Computed values

HSE12 gives the (10-10) facet of Pd-In compound Pd3In (space group P63/mmc) (9.8 Å film) a calculated VBM–CBM gap of 0.0 eV.

r2SCAN gives the (010) facet of CdSiPAs (space group Cc) (12.2 Å film) a calculated VBM–CBM gap of 1.2 eV.

HSE06 gives barium gadolinium oxide (BaGdO2) (space group C2/m) a calculated VBM–CBM gap of 0.0 eV.

HSE06 predicts that the (10-10) facet of gallium bismuth telluride (GaBiTe2) (space group R-3m) (7.6 Å film) has a calculated VBM–CBM gap of 0.7 eV.

r2SCAN+rVV10 gives the (001) surface of ZrSi2O6 (space group C2/c) (10.2 Å film) a calculated VBM–CBM gap of 4.3 eV.

r2SCAN gives Mg4Se3O (space group Pm-3m) a calculated VBM–CBM gap of 2.1 eV.

r2SCAN predicts that the (001) facet of Ir-Ni compound Ir2Ni (space group Immm) (11.7 Å film) has a calculated VBM–CBM gap of 0.0 eV.

HSE12 predicts that magnesium manganese selenide (Mg2MnSe3) (space group Imm2) (remark: not the ground state) has a calculated VBM–CBM gap of 3.1 eV.

r2SCAN predicts that the Fe-Al-Cd compound FeAl5Cd (space group Ama2) has a calculated VBM–CBM gap of 0.0 eV.

HSEsol+SOC predicts that the (10-10) facet of Sc-Zr-In compound ScZrIn (space group P63/mmc) (4.3 Å film) has a calculated VBM–CBM gap of 0.0 eV.

HSE03+SOC gives the (100) surface of Pt4CuSn (space group C2/m) (4.4 Å film) a calculated VBM–CBM gap of 0.0 eV.

r2SCAN predicts that K3HSe2O8 (space group C2/m) has a calculated VBM–CBM gap of 4.6 eV.